Calculated properties

| Compound | Space group | Case | Theory | Remark | Result |
|---|---|---|---|---|---|
| monoclinic PdCo<sub>2</sub>Pt<sub>5</sub>Ni<sub>2</sub> | P2/m | - | LDA | - | magnetic moment 0.7 μB/atom |
| tetragonal Nb<sub>2</sub>VPt | P4<sub>2</sub>/mmc | magnetic moments reversed on every other (110) plane | r²SCAN | doubtful: it includes the strain energy of another functional's geometry | energy relative to the ferromagnetic start 27.07 meV per V atom |
| rhombohedral SrPdSb<sub>2</sub>O<sub>6</sub> | R3 | - | vdW-DF2 | without LO-TO splitting | highest zone-center phonon 587 cm-1 |
| tetragonal GaAlPSb | P-4m2 | - | HSE | doubtful: it includes the strain energy of another functional's geometry | formation energy -0.4 eV/atom |
| tetragonal W<sub>2</sub>PdPtNi<sub>2</sub> | P4mm | - | r²SCAN | - | bulk modulus 261 GPa |
| tetragonal Ba<sub>4</sub>Co<sub>4</sub>SiGe<sub>3</sub> | I4mm | biaxially strained by +1% in the (001) plane, cell otherwise fixed | GGA-PBEsol | - | density of states within about 0.4 eV of the Fermi level 0.815 states/eV per atom; energy relative to the unstrained cell 1.587 meV/atom; mean in-plane stress, positive in tension 1.026 GPa |
| orthorhombic C<sub>2</sub>F<sub>6</sub>Br<sub>5</sub>SeTa | Cmc2<sub>1</sub> | - | MS1 | - | calculated smallest direct gap 2.398 eV |
| monoclinic SnGe<sub>3</sub>Se<sub>2</sub>Te<sub>2</sub> | Pm | - | rev-vdW-DF2 | - | lattice constant a 4.288 Å; lattice constant b 4.147 Å; lattice constant c 12.08 Å; density 5.826 g/cm³; mean distance to the nearest neighbour 2.703 Å; β of the conventional cell 95.78 ° |